DFT results

1. Cu₂AsBr (space group P3m1): DFT (PBEsol) atomic volume 19.7 Å³ per atom
2. Ni$_{2}$GaBi (space group Pmn2$_{1}$), -1.5% strain applied along the [001] axis: DFT (PBE) longest Bi–neighbour distance in the first coordination sphere 3.426 Å, mean strain normal to the load axis 0.603 %
3. Ga$_{3}$P$_{2}$As (space group Imm2), +1.2% strain applied along the [001] axis: PET-OMAD-S+D3(BJ) (machine-learned potential) atomic volume 20.4 Å³ per atom
4. D022 VAl$_{3}$, biaxial ε$_{∥}$ = +2.4%, (001) plane: r2SCAN meta-GGA (remark: without LO-TO splitting) highest optical phonon frequency at Γ 365 cm^-1
5. PbSrZr2O6 (space group R3m): SevenNet-0 (machine-learned potential) softest optical mode frequency at q = 0 (negative if unstable) -131.3 cm^-1
6. SnZrGe2Si2N8 (space group Pm), -3% biaxial strain in the (010) plane: r2SCANh theoretical minimum direct band gap 3.093 eV
7. FeCo$_{2}$CSn (space group P4/mmm), biaxial ε$_{∥}$ = +1.5%, (001) plane: r2SCAN meta-GGA net magnetic moment μ 0.81 μ_B/atom
8. ordered GeS$_{0.5}$Se$_{0.5}$ (space group Pmn2$_{1}$), biaxial ε$_{∥}$ = -1%, (010) plane: rev-vdW-DF2 electron effective mass m* 0.30 mₑ
9. Hf₂SrBaO₆ (space group No. 123), -1.5% (110) biaxial strain: DFT (PBEsol) theoretical bandgap energy 3.50 eV
10. 3C-SiC (space group F$\bar{4}$3m): GW (G₀W₀@PBE) theoretical bandgap energy 2.15 eV [experiment: band gap = 2.36 eV (3C, 298 K)]
11. Ga$_{2}$AlSb$_{3}$ (space group Imm2), under uniaxial strain of -3% in the [100] direction, other dimensions fixed: DFT (PBEsol) ΔE vs. the undeformed cell 8.684 meV per atom, tension-positive uniaxial stress -3.218 GPa
12. Co$_{3}$Ag$_{3}$Sn$_{2}$ (space group Pmm2), biaxial ε$_{∥}$ = +1%, (100) plane: DFT (PBE) a-axis lattice constant 4.433 Å, cell parameter along the b axis 5.817 Å, cell parameter along the c axis 5.157 Å, calculated density 9.214 g/cm3, mean nearest-neighbour (NN) spacing 2.655 Å, shortest Sn nearest-neighbour distance 2.684 Å
13. Co$_{3}$Fe (space group Pm$\bar{3}$m): DFT (PBEsol) calculated density 9.141 g/cm3, mean nearest-neighbour (NN) spacing 2.463 Å, a-axis lattice constant 3.483 Å, mean Co-site bond distance (CN = 12) 2.463 Å
14. ordered Mg$_{0.4}$Zn$_{0.6}$O (space group R3m), under an applied pressure of 2 GPa: vdW-DF2 atomic volume 12.7 Å³ per atom
15. Mg$_{3}$Pb$_{3}$S$_{5}$Se (space group P3m1): DFT (PBEsol) atomic volume 21.9 Å³ per atom
16. Pb$_{2}$GeS$_{3}$ (space group P$\bar{3}$m1): SevenNet-l3i5 (machine-learned potential) atomic volume 24.8 Å³ per atom
17. ordered Sn$_{0.625}$Si$_{0.375}$ (space group Cm), +2.25% [010]/[001] shear strain: r2SCAN meta-GGA ΔE vs. the undeformed cell 1.690 meV per atom, shear stress 0.835 GPa
18. AuCrO$_{2}$ (space group C2/m): DFT-LDA G$_{VRH}$ 57.64 GPa, Hill-averaged Young's modulus 157.5 GPa, max. atomic spin moment m$_{s}$ 2.136 μ_B, Hill-averaged Poisson ratio 0.366, polycrystalline longitudinal sound velocity 5.107 km/s, S-wave velocity of the polycrystalline material 2.345 km/s
19. ZrPbPBr, sheet, +2.4% equibiaxial in-plane strain: DFT (PBEsol) work function φ 4.25 eV
20. NiAl (space group P2$_{1}$3): DFT-LDA DOS near E$_{F}$ (about ±0.2 eV) 0.313 states/eV per atom
21. InGaSb2 (space group P3m1), at 4.5 GPa: DFT (PBEsol) softest optical mode frequency at q = 0 (negative if unstable) 15.64 cm^-1
22. YAuCu$_{4}$ (space group F$\bar{4}$3m), ε$_{biax}$ = +4.5% in the (001) plane, all other strains zero: SevenNet-l3i5 (machine-learned potential) ΔE vs. the undeformed cell 44.33 meV per atom, mean biaxial stress (tension positive) 9.198 GPa
23. Ca$_{2}$Ge (space group Pnma), ε$_{biax}$ = -1.5% in the (001) plane, all other strains zero: WC theoretical bandgap energy 0.22 eV
24. CoAgAl$_{2}$ (space group P4/mmm): DFT-LDA formation energy per atom -0.37 eV/atom
25. ordered Ge$_{0.1}$Si$_{0.9}$ (space group I$\bar{4}$m2): GFN1-xTB (tight binding) m$_{h}$* (harmonic average over directions) 0.284 mₑ, G$_{VRH}$ 45.06 GPa, Hill-averaged Young's modulus 114.5 GPa, single-crystal elastic constant C11 150.3 GPa, single-crystal elastic constant C12 38.40 GPa
26. PdNi7Ge7Si (space group Pm), -0.8% biaxial strain in the (001) plane: DFT (PBE) DOS near E$_{F}$ (about ±0.4 eV) 0.350 states/eV per atom, ΔE vs. the undeformed cell 1.352 meV per atom, mean biaxial stress (tension positive) -1.792 GPa
27. Pd$_{3}$Ag$_{3}$Sn$_{2}$ (space group Pmm2): r2SCAN meta-GGA formation energy per atom -0.22 eV/atom
28. W2SeTe3, sheet, +3% uniaxial strain in its plane, at right angles to a shortest lattice vector: Stillinger-Weber (force field) ΔE vs. the undeformed cell 8.893 meV per atom, uniaxial stress as force per unit width (positive for tension) 2.663 N/m
29. InGa4P5 (space group R3m), at 1 GPa: DFT (PBEsol) atomic volume 20.9 Å³ per atom
30. SnGeSiS$_{6}$ (space group Cc), biaxial ε$_{∥}$ = -3%, (001) plane: r2SCAN meta-GGA m$_{h}$* (harmonic average over directions) 1.067 mₑ, ΔE vs. the undeformed cell 5.850 meV per atom, mean biaxial stress (tension positive) -1.224 GPa
31. Rh (space group Fd$\bar{3}$m): r2SCAN meta-GGA (remark: doubtful) G$_{VRH}$ 60.89 GPa, Hill-averaged Young's modulus 167.4 GPa, single-crystal elastic constant C11 295.0 GPa, single-crystal elastic constant C12 186.5 GPa, single-crystal elastic constant C44 65.77 GPa, Hill-averaged Poisson ratio 0.375 [experiment: Rh (Fm-3m): Poisson's ratio = 0.27; Rh (fcc, Fm-3m): shear modulus = 147 GPa, Young's modulus = 372 GPa]
32. ordered Cd$_{0.5}$Hg$_{0.5}$S (space group P3m1), biaxial ε$_{∥}$ = +2.4%, (10$\bar{1}$0) plane: DFT-LDA theoretical minimum direct band gap 0.163 eV